Calculations on Ho$_{3}$Mg$_{8}$ [R$\bar{3}$m] with r2SCAN+rVV10 yield a mean atomic volume of 24.3 Å³ per atom. Calculations on Zr$_{3}$Ni$_{4}$As$_{4}$ [Pm] (gap: HSE06, wavelength: 248, period: 100, width: 30, height: 150) with PBEsol, with independent particles yield a Re(ñ) of the film at 248 nm of 2.32 and an imaginary part of the film's refractive index at 248 nm of 2.25. With Ziman's formula (on r2SCAN's electron-phonon coupling, with PBEsol's spin-orbit correction), we obtain for Ta$_{2}$Nb$_{2}$C$_{3}$ [R$\bar{3}$m] (spin-orbit: if heavy) a phonon-limited temperature coefficient of resistivity α (300 K) of 0.423 % per K. With r2SCAN, we obtain for BaPd$_{3}$As [Imma] a modulus of rigidity of 27 GPa and a Young's modulus of elasticity of 74 GPa. With r2SCAN, we obtain for a (111) slab of Cr$_{4}$AlB$_{6}$ MAB phase a surface formation energy of 2.43 J/m². Calculations on LaZn3As3 [Pnma] with r2SCAN's bands fitted to HSE06's (with spin-orbit coupling) yield a HSE06 band gap of the underlying bands, including spin–orbit coupling of 0.38 eV. With r2SCAN+U, we obtain for Ti2VO4 [C2/m] a min(E$_{non}$-FM) − E$_{FM}$ of -123 meV per magnetic atom. Calculations on a (01$\bar{1}$2) slab of PuNi3-type YNi$_{3}$ with r2SCAN yield a surface formation energy of 1.82 J/m². With r2SCAN, we obtain for Ba$_{6}$Rh$_{2}$Au [P$\bar{3}$1m] a D$_{calc}$ of 5.20 g/cc, an energy relative to competing phases of 13 meV/atom, an atomization energy per atom of 3.29 eV atom⁻¹ and a density of states at the Fermi level of 0.71 per eV per atom. With HSE06, we obtain for Zn$_{3}$(AsO$_{4}$)$_{2}$ [P2$_{1}$/c] a ΔE$_{f}$ of -1.45 eV atom⁻¹. Calculations on Y$_{2}$VO$_{5}$ [C2/c] with r2SCAN+U, with HSE06's ε∞ yield a static relative permittivity of 15.2. With Boltzmann equation in the hybrid HSE06, we obtain for beta-MgMoO$_{4}$ [C2/m] a relative coherence contribution to the lattice thermal conductivity at 300 K (BTE, HSE06) of 20.89 %, a lattice thermal conductivity anisotropy ratio κ$_{max}$/κ$_{min}$ at 300 K (BTE, HSE06) of 1.24, a lowest principal lattice thermal conductivity κ$_{lat}$ at T = 300 K with the HSE06 hybrid functional of 2.12 W/m·K, a mean relative phonon linewidth at 300 K (BTE, HSE06) of 3.71 % and a HSE06-BTE ⟨κ$_{l}$⟩ at 300 K of 2.36 W/m·K. With r2SCAN, we obtain for Mg$_{2}$Ge$_{2}$As$_{3}$P [C2] an optical dielectric constant of 9.58, a min ω$_{opt}$(Γ) of 83 cm-1, a highest Γ-point phonon frequency including LO–TO splitting of 381 cm-1 and a max. principal static dielectric constant ε$_{s}$ of 12.12. With Boltzmann equation in PBEsol, we obtain for Cr$_{3}$BO$_{6}$ [Pnma] (temperature: 300) a mean relative phonon linewidth at 300 K (BTE, PBEsol) of 0.60 % and a κ$_{C}$/(κ$_{P}$ + κ$_{C}$) at T = 300 K (PBEsol phonon BTE) of 1.55 %. Calculations on Pt [Fm-3m] with r2SCAN yield a D$_{calc}$ of 21.18 g/cc, an energy relative to competing phases of 2 meV/atom and an atomization energy per atom of 5.68 eV atom⁻¹. Measurements on Pt (Fm-3m) find a density of 21450 kg/m³ (cubic, 293 K) and a cohesive energy of 5.84 eV per atom (0 K). With r2SCAN, we obtain for Ba$_{3}$Ti$_{3}$O$_{6}$(BO$_{3}$)$_{2}$ [P31m] a ΔE$_{f}$ of -3.22 eV atom⁻¹. Calculations on As$_{8}$Te$_{3}$ [R$\bar{3}$m] with Meep, on r2SCAN+D4 yield an extinction ratio of the wire grid at 248 nm of 21.5 dB and a WGP transmittance at 248 nm of 49 %. With r2SCANh, we obtain for orthorhombic LaYO$_{3}$ a calculated smallest direct gap of 6.05 eV, a calculated band gap with SOC of 6.03 eV, a D$_{calc}$ of 6.02 g/cc and an energy relative to competing phases of 15 meV/atom. With r2SCAN+rVV10, we obtain for Nd$_{6}$MgS$_{8}$ [Fm$\bar{3}$m] a D$_{calc}$ of 5.16 g/cc, an energy relative to competing phases of 17 meV/atom and a density of states at the Fermi level of 0.22 per eV per atom. With r2SCAN+DMFT at 600 K with a fixed double counting, paramagnetic, with an assumed rate for phonons, we obtain for Mn$_{2}$Fe$_{5}$ [P$\bar{1}$] a ρ$_{DMFT}$(600 K) of 86 micro-ohm cm and a DMFT thermopower in the paramagnetic state at 600 K of -2 μV K⁻¹. With r2SCAN+U, we obtain for a (10$\bar{1}$7) slab of ilmenite-type CuVO$_{3}$ [R$\bar{3}$] a surface formation energy of 0.56 J/m². Calculations on a (10$\bar{1}$1) slab of SrMg$_{2}$F$_{6}$ [P$\bar{3}$1m] with r2SCAN yield a surface formation energy of 0.61 J/m². Calculations on AgCuCdSiTe$_{4}$ [I$\bar{4}$] with r2SCAN+rVV10 yield a mean atomic volume of 29.2 Å³ per atom. Calculations on orthorhombic Gd$_{2}$TiO$_{5}$ with HSE06 yield a calculated smallest direct gap of 5.25 eV and a calculated band gap with SOC of 5.13 eV.